HSE gives RbKDy$_{2}$S$_{4}$ in C2/m ((001) plane strained biaxially by -3%) a maximum local spin moment of 4.991 Bohr magnetons.
PBE+U gives Cr$_{2}$TaNbO$_{8}$ in Imm2 a maximum local spin moment of 2.446 Bohr magnetons.
GGA-PBE gives GdTlSeTe in R3m a maximum local spin moment of 6.902 Bohr magnetons.
r²SCAN gives Cs$_{3}$CoGe$_{2}$O$_{7}$ in C2/c a maximum local spin moment of 2.970 Bohr magnetons.
PBE+U gives Na$_{2}$ZnCr$_{2}$O$_{6}$ in Fdd2 a maximum local spin moment of 2.040 Bohr magnetons.
rev-vdW-DF2 gives Cr$_{2}$Se$_{2}$Te in R3m a maximum local spin moment of 3.018 Bohr magnetons.
PBE+U predicts that Fe$_{2}$Bi$_{2}$Pb$_{4}$O$_{13}$ in Imm2 has a maximum local spin moment of 4.070 Bohr magnetons.
HSE predicts that BiRuO$_{3}$ in R3m has a maximum local spin moment of 0.626 Bohr magnetons.